Compound, Space group, Case, Method, Remark, Result
"NH2/NH-terminated β-Si3N4(0001) (6.0 NH2 nm⁻², 6.0 NH nm⁻²)", -, "reaction N-HfCl2(NH2)* + NH3 → N-HfCl(NH2)2* + HCl (co-reactant's ligand exchange; following N-H* + HfCl4 → N-HfCl3* + HCl and then N-HfCl3* + NH3 → N-HfCl2(NH2)* + HCl; the grafted Hf is bonded to one N and three NH2 of the surface), 1.50 nm² surface cell", transition-state theory on RPBE//r²SCAN+rVV10, r2SCAN+rVV10 missed its lab check on barriers; the products lie above the transition state, "log₁₀ of the rate of crossing the barrier from the gas, per free site, in s⁻¹, at p = 1 Torr and T = 100 °C -8.9; log₁₀ of the rate of crossing the barrier from the gas, per free site, in s⁻¹, at p = 1 Torr and T = 200 °C -6.6; log₁₀ of the rate of crossing the barrier from the gas, per free site, in s⁻¹, at p = 1 Torr and T = 300 °C -5.0; log₁₀ of the rate of crossing the barrier from the gas, per free site, in s⁻¹, at p = 1 Torr and T = 400 °C -3.9; lg(k/s⁻¹), intermediate → TS, at 100 °C -0.6; lg(k/s⁻¹), intermediate → TS, at 200 °C 2.2"
NHN on the (111) surface of iridium, -, -, rev-vdW-DF2, -, net charge of the adsorbed species by Bader analysis -0.31 e; adsorption-induced work function shift Δφ for a surface area of 1.03 nm² per adsorbate -0.50 eV; top harmonic vibrational frequency of the adsorbed species 3264 cm⁻¹
gas-phase reaction Rh(MeCp)(CO)2 → Rh(MeCp)(CO) + CO, -, -, PBE0-D3(BJ), -, Rh-C bond distance to the departing ligand in the reactant complex 1.849 Å; cumulative Wiberg-Mayer bond order of the leaving ligand to the remaining fragment 1.02; inverse compliance constant of the breaking bond 332 N/m; net charge on the dissociating ligand in the undissociated reactant from Bader analysis -0.15 e; De to unrelaxed fragments 254 kJ/mol
diamond cubic Si, -, "interstitial scandium (Sc_i), charge +2, spin 1/2, about C3v symmetry, nucleus: Si with 4 Si at 2.35 to 2.47 Å and 1 Sc at 2.77 Å, 2.77 Å from the atom with the most spin, mean of 3 alike", PBEsol on HSE06 geometries, -, spin-up minus spin-down electron count in the atom's Voronoi cell 0.024 electrons
CH3CHNCH3* → CH3CNCH3* + H* on the Al-terminated θ-CuAl2(001) surface, -, -, RPBE//rev-vdW-DF2, -, "ETS − EIS, with the adsorbed reactant as initial state 1.03 eV; transition-state energy referenced to the vapour-phase reactant -0.12 eV"
a-Ga-Zn-O (cation ratio Ga:Zn = 1:1), -, "O atom (neighbours Ga at 1.85 Å (which has 4 O), Ga at 1.85 Å (3 O), Zn at 2.04 Å (4 O); 2.52 Å from the defect) at an O vacancy (charge +1; the missing O was bonded to 2 Ga and 2 Zn; nearest metals Ga at 1.7 Å, Zn at 2.0 Å, Ga at 2.5 Å, Zn at 2.7 Å and Zn at 2.9 Å)", HSE06 on r²SCAN geometries, a learned potential made the glass; this form is never the stable one in HSE06, s-projected atomic spin population (PAW sphere) 0.010 electrons; p component of the local spin magnetization in the PAW sphere 0.056 electrons
Au2Al, "Pnma, No. 62", "DFT-r2SCAN optimised structure, b0 < a0 < c0", r²SCAN+SOC, -, "ballistic-limit conductance per cross-sectional area, current crossing the (001) plane 0.373 ×10¹⁵ S/m²; ballistic-limit conductance per cross-sectional area, current crossing the (100) plane 0.498 ×10¹⁵ S/m²; ballistic-limit conductance per cross-sectional area, current crossing the (010) plane 0.572 ×10¹⁵ S/m²; ballistic-limit conductance per cross-sectional area, current crossing the (110) plane 0.549 ×10¹⁵ S/m²; ballistic-limit conductance per cross-sectional area, current crossing the (101) plane 0.457 ×10¹⁵ S/m²; ballistic-limit conductance per cross-sectional area, current crossing the (011) plane 0.550 ×10¹⁵ S/m²"
gaseous Sn(NMe2)2, -, name: bis(dimethylamido)tin, ωB97M-V//ωB97X-D3(BJ), not checked against measurements, vertical ionisation energy (VIE) 7.54 eV; ionization energy (adiabatic) 7.11 eV; EA_v 0.09 eV; adiabatic electron affinity 0.46 eV; vertical detachment energy of the anion 0.75 eV
butanal adsorbed on amorphous SiO2 with 4.1 F per nm², -, "coverage 0.69 per nm², reacted: its O on 1 Si, 1 of its C on 1 O, inserted into a surface bond, and in the surface 1 Si-O bond opened", ωB97M-V//r²SCAN+rVV10, "not checked against measurements; one small patch, and a learned potential made the glass; the surface is metastable, as it has a lower form; other products may be lower", "reactive chemisorption energy, gas-phase reference (negative = exothermic) -1.18 eV"
alpha-Al2O3, R-3c, "P on Al's site, charge +2", DFT-r2SCAN, -, off-center displacement of P 0.09 Å
baddeleyite-type HfO2, -, "nitrogen atom occupying an oxygen lattice site (NO), 3-coordinate O site, mean O–Hf bond length 2.08 Å, spin-only moments 0 μB (charge +1) and 1 μB (charge 0)", DFT-HSE06, "one charge is never the lowest (negative U); a lower electronic state was found; one vibration describes it poorly; from an extrapolated curve; such barriers missed their lab check, and real ones can be far lower", "height of the crossing point above the initial-state minimum in the configuration coordinate diagram, electron capture at q = +1 0.01 eV; Marcus barrier for electron capture in charge state +1 0.04 eV"
loss of Cl⁺ from gas-phase HfFCl2⁺ leaving neutral HfFCl, -, -, ωB97M-V//ωB97X-D3(BJ), not checked against measurements, dissociation energy (T = 0 K) 10.22 eV
parallel bilayer of GaSe in AbbA AbbA stacking, -, "atomic planes listed from the bottom, A/B/C for anions and a/b/c for cations", optB86b-vdW, not checked against measurements; sensitive to the choice of valence shells, E_rel (reference: AbbA BccB stacking) 70.53 meV per unit cell; vertical distance between the nearest atomic planes of adjacent layers 3.865 Å
amorphous InGaZnO4 of low density (4.75 g/cm³), -, "11 non-hydroxyl O atoms (those within 4 Å of the defect) at interstitial H (charge +1; as a hydroxyl; nearest metals In at 2.5 Å, In at 2.5 Å, Zn at 2.6 Å, In at 2.7 Å and In at 2.7 Å)", DFT-r2SCAN, "not checked against measurements; a learned potential made the glass; without the cell's charged background, about 0.2 eV higher per unit of positive charge", site-averaged initial-state O 1s CLBE shift relative to the same sites without the defect 0.30 eV
amorphous phase of In-Ga-Zn-O with 2:2:1 cation stoichiometry, -, "Ga atom (bonded to 4 O at 1.80 to 1.90 Å), quenched structure 8, no defects", r²SCAN with semicore states, such values missed their lab check; a learned potential made the glass, C_Q(⁷¹Ga) 23.2 MHz
reaction hfac* + HI* → Hhfac* + I* on Ru(0001), -, "Hhfac: hexafluoroacetylacetone (enol), hfac: hexafluoroacetylacetonate", RPBE//rev-vdW-DF2, a lower minimum lies just before the saddle; the top lies below the separated reactants or products, reaction barrier referenced to the separately adsorbed reactants -0.05 eV